Calculated properties

Calculations on Zn-doped InSb (F-43m, 2.3×10²⁰ cm⁻³, 1.56% of In sites substituted) (periodic dopant array, charge state q = 0, cell fixed to the undoped r2SCAN+rVV10 lattice, no SOC) with LAK on r2SCAN geometries (remark: not checked against measurements) yield a hole–dopant scattering potential (rms matrix element × cell volume) for states 0.42 Å⁻¹ apart and 0.18 eV from the band edge of 40 eV Å³.